Computed values

* the gas-phase dissociative ionization e⁻ + CH2FCHF2 → CHF2CHF + H⁺ + 2 e⁻, parent molecule: 1,1,2-trifluoroethane: ωB97M-V//ωB97X-D3(BJ) thermochemical threshold energy at 0 K 17.72 eV
* gas-phase EI fragmentation pathway ZnHCl + e⁻ → ZnH + Cl⁺ + 2e⁻: r²SCAN-D4//ωB97X-D3(BJ) (remark: not checked against measurements) thermochemical threshold energy at 0 K 17.63 eV
* the gas-phase dissociative electron attachment e⁻ + GaH3(C2H4) → GaH2(C2H4) + H⁻: CCSD(T)//ωB97X-D3(BJ) (remark: not checked against measurements) thermochemical threshold energy at 0 K 2.29 eV
* electron-impact cracking of RuOBr3 gas to RuBr3⁺ + O + 2e⁻: PBE0-D3(BJ)//ωB97X-D3(BJ) (remark: not checked against measurements; a ground state's spin is unsure) thermochemical threshold energy at 0 K 13.15 eV
* gas-phase dissociative ionization e⁻ + 1-C6H12 → CH3CH2CHCH2CHCH2⁺ + H + 2 e⁻, parent molecule: 1-hexene: PBE0-D3(BJ)//ωB97X-D3(BJ) thermochemical threshold energy at 0 K 10.70 eV
* gas-phase dipolar dissociation e⁻ + SiCl3(NH3) → SiCl3⁻ + NH3⁺ + e⁻: CCSD(T)//ωB97X-D3(BJ) (remark: not checked against measurements) thermochemical threshold energy at 0 K 7.49 eV
* the gas-phase dissociative ionization e⁻ + CF3CH2CF3 → CF3CH2 + CF3⁺ + 2 e⁻, parent molecule: 1,1,1,3,3,3-hexafluoropropane: B2GP-PLYP-D3(BJ)//ωB97X-D3(BJ) (remark: this method's mean absolute error is over its lab check's limit) thermochemical threshold energy at 0 K 13.13 eV
* dissociative electron ionisation of isolated MnO(OH) (products: MnO, OH⁺, 2 e⁻): B2GP-PLYP-D3(BJ)//ωB97X-D3(BJ) (remark: not checked against measurements) thermochemical threshold energy at 0 K 16.80 eV
* gas-phase EI fragmentation pathway V(O)H3 + e⁻ → VH3 + O⁺ + 2e⁻: ωB97M-V//ωB97X-D3(BJ) (remark: not checked against measurements; unsure, as CCSD(T) disagrees) thermochemical threshold energy at 0 K 19.59 eV
* gas-phase ion-pair dissociation e⁻ + TaH3 → TaH2⁺ + H⁻ + e⁻: r²SCAN-D4//ωB97X-D3(BJ) (remark: not checked against measurements) thermochemical threshold energy at 0 K 9.92 eV
* electron-impact cracking of NCO gas to CN⁺ + O + 2e⁻, parent molecule: the neutral radical of the isocyanato ligand: B2GP-PLYP-D3(BJ)//ωB97X-D3(BJ) (remark: not checked against measurements) thermochemical threshold energy at 0 K 19.91 eV
* the gas-phase dissociative electron attachment e⁻ + CHBr3 → CBr3⁻ + H: ωB97M-V//ωB97X-D3(BJ) (remark: not checked against measurements) thermochemical threshold energy at 0 K 1.69 eV
* gas-phase dissociative ionization e⁻ + IrCp(PH3) → IrCp⁺ + PH3 + 2 e⁻: ωB97M-V//ωB97X-D3(BJ) (remark: not checked against measurements) thermochemical threshold energy at 0 K 8.69 eV
* the gas-phase ion-pair formation e⁻ + HfCpF3 → HfCpF2⁺ + F⁻ + e⁻: B2GP-PLYP-D3(BJ)//ωB97X-D3(BJ) (remark: not checked against measurements) thermochemical threshold energy at 0 K 10.11 eV
* the gas-phase dissociative electron attachment e⁻ + Si(O)HBr → Si(O)H + Br⁻: B2GP-PLYP-D3(BJ)//ωB97X-D3(BJ) (remark: not checked against measurements) thermochemical threshold energy at 0 K 0.47 eV
* gas-phase dissociative electron attachment e⁻ + MoO2MeCl → Mo(O)MeCl⁻ + O: B2GP-PLYP-D3(BJ)//ωB97X-D3(BJ) (remark: not checked against measurements) thermochemical threshold energy at 0 K 5.18 eV